DFT results

We ran GGA-PBE on the (10-10) surface of wurtzite CdTe (P63mc) (4.0 Å film) and found that its ionization energy is 5.37 eV. When CdTe (F-43m) is measured, the ionisation energy is 5.9 eV (sum of gap and electron affinity).